{"formula": "the aqueous cleavage of the Si-Si bond of SiF-Si under the dimer of a nine-atom cage cut from Si(100) and capped with H (a cluster model of silicon) by water", "case": "3 further explicit waters, in pure water, direct path with no adduct", "xc": "ωB97M-V/SMD//B3LYP-D4", "remark": "this method missed its lab check; a structure keeps a stray imaginary mode; the vibrations don't confirm a saddle; a lower path may exist", "ΔE‡_elec(gas) contribution to ΔG‡ (25 °C) [kJ/mol]": 128.0, "continuum solvation correction ΔΔG_solv to the free-energy barrier at 25 °C [kJ/mol]": -73.8, "zero-point correction to the Gibbs free energy barrier at 25 °C [kJ/mol]": -5.2, "thermal enthalpy contribution to ΔG‡ at 25 °C [kJ/mol]": -1.0, "−TΔS contribution to ΔG‡ at 25 °C [kJ/mol]": 47.8}
{"formula": "the aqueous cleavage of the Si-O bond of Si(OH)3-OZr(OH)3 (a cluster model of a silicate of Zr) by water", "case": "3 further explicit waters, in pure water, associative path", "xc": "ωB97M-V/SMD//B3LYP-D4", "remark": "this method missed its lab check; the metal has fewer neighbors than in many solids, so may react far more easily than its film; the metal may hold too few waters; forms with a further bridge, which can be much lower, were left out", "ΔE‡_elec(gas) contribution to ΔG‡ (25 °C) [kJ/mol]": 87.5, "continuum solvation correction ΔΔG_solv to the free-energy barrier at 25 °C [kJ/mol]": -15.2, "zero-point correction to the Gibbs free energy barrier at 25 °C [kJ/mol]": -1.8, "thermal enthalpy contribution to ΔG‡ at 25 °C [kJ/mol]": -6.0, "−TΔS contribution to ΔG‡ at 25 °C [kJ/mol]": 13.2}
{"formula": "H2F3⁻-induced splitting of Si(OH)2F-OSiH3 (SiO2 model cluster) at its Si–O bond under aqueous conditions", "case": "3 additional explicit water molecules, 1 M etchant, associative mechanism", "xc": "ωB97M-V/SMD//B3LYP-D4", "remark": "this method missed its lab check", "ΔE‡_elec(gas) contribution to ΔG‡ (25 °C) [kJ/mol]": -85.0, "continuum solvation correction ΔΔG_solv to the free-energy barrier at 25 °C [kJ/mol]": 39.5, "zero-point correction to the Gibbs free energy barrier at 25 °C [kJ/mol]": 15.7, "thermal enthalpy contribution to ΔG‡ at 25 °C [kJ/mol]": -4.5, "−TΔS contribution to ΔG‡ at 25 °C [kJ/mol]": 66.1}
{"formula": "aqueous cleavage of the Si-O bond of Si(OH)3-OB(OH)3⁻ (a cluster model of borosilicate glass) by water", "case": "neat H₂O, associative path, 3 added explicit H₂O", "xc": "ωB97M-V/SMD//B3LYP-D4", "remark": "this method missed its lab check", "ΔE‡_elec(gas) contribution to ΔG‡ (25 °C) [kJ/mol]": 99.3, "continuum solvation correction ΔΔG_solv to the free-energy barrier at 25 °C [kJ/mol]": -2.0, "zero-point correction to the Gibbs free energy barrier at 25 °C [kJ/mol]": -3.0, "thermal enthalpy contribution to ΔG‡ at 25 °C [kJ/mol]": -9.2, "−TΔS contribution to ΔG‡ at 25 °C [kJ/mol]": 20.5}